Crystal, Space group, Theory, R(450 nm) [%], R(550 nm) [%], R(633 nm) [%], R(650 nm) [%]
Pd-Cu compound PdCu7, No. 225, r2SCAN meta-GGA, 60, 67, 71, 71
cesium mercury cadmium bromide (Cs3Hg2CdBr9), No. 164, r2SCAN+rVV10, 15, 14, 14, 14
Sr-Rh-Zn compound Sr2Rh3Zn, No. 166, r2SCAN meta-GGA, 52, 57, 59, 60
lanthanum nickel tin antimonide (LaNi2SnSb), No. 129, r2SCAN meta-GGA, 38, 47, 50, 50
strontium rhodium germanide (SrRh6Ge4), No. 187, r2SCAN meta-GGA, 50, 53, 56, 55
Ca-Ir-Ga-Al compound CaIrGa3Al, No. 51, r2SCAN meta-GGA, 59, 54, 54, 53
LaV2Al20, Fd-3m, r2SCAN meta-GGA, 62, 67, 69, 71
BaAgO2, P4/mmm, r2SCAN meta-GGA, 13, 23, 44, 46
Ba2CuAu2, C2/m, r2SCAN meta-GGA, 42, 50, 55, 56
Hf-Zr-Ta-Sn compound HfZrTa2Sn2, No. 107, r2SCAN meta-GGA, 48, 49, 54, 54
tantalum niobium antimonide (Ta2NbSb), No. 131, r2SCAN meta-GGA, 57, 54, 54, 55
Ni-Cu-Al compound NiCuAl, No. 194, r2SCAN meta-GGA, 47, 48, 47, 50